Ca2La4Sn2AsN (I4/mmm, tetragonal) by optB86b-vdW (remark: doubtful: it includes the strain energy of another functional's geometry) → ΔE_f -0.91 eV per atom
rubidium gold oxide (RbAuO2) (C2/m, monoclinic) by r2SCAN meta-GGA → ΔE_f -0.88 eV per atom
SrPbCu2O2S2 (P3m1, trigonal) by r2SCAN meta-GGA (remark: doubtful: it includes the strain energy of another functional's geometry) → ΔE_f -1.14 eV per atom
PdTeI2 (P2_1/m, monoclinic) by r2SCAN+D3(BJ) → ΔE_f -0.45 eV per atom
Ir-Co-Al-Ga compound IrCo2AlGa2 (I4mm, tetragonal) by DFT (PBEsol) → ΔE_f -0.47 eV per atom
Ag-Al compound AgAl5 (C2/m, monoclinic) by MACE-MPA-0 (machine-learned potential) → ΔE_f 0.02 eV per atom
BaAlSiF (P4/nmm, tetragonal) by DFT (PBEsol) → ΔE_f -1.67 eV per atom
In3NPAs (P3m1, trigonal) by HSE06 hybrid DFT (remark: doubtful: it includes the strain energy of another functional's geometry) → ΔE_f 0.00 eV per atom
ZnMoPt6 (P4/mmm) by SOGGA → ΔE_f -0.35 eV per atom
Ag2SI4 (I4/m, tetragonal) by r2SCAN meta-GGA → ΔE_f -0.19 eV per atom
Nb-Rh-Zn compound NbRhZn (I4mm, tetragonal) by revTPSS (remark: doubtful: it includes the strain energy of another functional's geometry) → ΔE_f -0.29 eV per atom
hafnium tantalum carbide (HfTa2C2) (Immm, orthorhombic) by PET-OMAD-S (machine-learned potential) → ΔE_f -0.77 eV per atom
Sr2BaBN3 (P4/mmm) by rSCAN → ΔE_f -0.98 eV per atom
indium gallium arsenide (InGaAs2) (P4/nmm, tetragonal) by r2SCAN meta-GGA → ΔE_f -0.03 eV per atom
Ca-Pt-Ga compound Ca2Pt2Ga (Immm, orthorhombic) by r2SCAN meta-GGA → ΔE_f -1.03 eV per atom
AuCu2Zn (P4/mmm) by optB88-vdW → ΔE_f -0.11 eV per atom